orthorhombic Mg<sub>2</sub>Ga (Pnma)
functional: LDA
remark: doubtful: it includes the strain energy of another functional's geometry
energy difference ΔE with respect to the P-62c phase: 5.22 meV/atom